DFT results

We ran r²SCAN on CsCdAsS3 (Ama2) and found that its magnetization M is 0.00 μ_B/atom. When hexagonal NbNiS2 (P63mc) is calculated with r²SCAN (remark: the magnetic order is undecided), the magnetization M is 0.09 μ_B/atom. We ran r²SCAN on orthorhombic Co2Cs2O5 (Cmce) and found that its magnetization M is 0.00 μ_B/atom. When rhombohedral Mn3(AsO4)2 (manganese orthoarsenate) (R-3m) is calculated with r2SCAN+U, the magnetization M is 0.00 μ_B/atom. We ran r²SCAN on TiV2B2 (Cmmm) and found that its magnetization M is 0.00 μ_B/atom. We ran GGA-PBE on cubic Ru2FeTa (Fm-3m) and found that its magnetization M is 1.15 μ_B/atom. We ran GGA-PBEsol on monoclinic TbS2 (terbium disulfide) (P21/c) (remark: 4f moments left out) and found that its magnetization M is 0.00 μ_B/atom. When orthorhombic MnAgCsF6 (Imma) is calculated with r2SCANh, the magnetization M is 0.33 μ_B/atom. We ran r2SCAN+rVV10 on MgFeGe (P4/nmm) and found that its magnetization M is 0.83 μ_B/atom. We ran r²SCAN on K2GdCuMo2O10 (P-1) (remark: the magnetic order is undecided) and found that its magnetization M is 0.00 μ_B/atom. We ran GGA-PBE on hexagonal AlIrV (P63/mmc) and found that its magnetization M is 0.00 μ_B/atom. We ran r2SCAN+U on K3NiF6 (R-3m) and found that its magnetization M is 0.30 μ_B/atom. We ran r2SCAN+rVV10 on monoclinic AuRbSe2 (P2/m) and found that its magnetization M is 0.00 μ_B/atom. When monoclinic AuNa2RbS2 (C2/m) is calculated with HSE, the magnetization M is 0.00 μ_B/atom. We ran GGA-PBE on tetragonal Os4EuB4 (P42/nmc) and found that its magnetization M is 0.00 μ_B/atom. When AuVF6 (P2/m) is calculated with r2SCAN+U, the magnetization M is 0.00 μ_B/atom.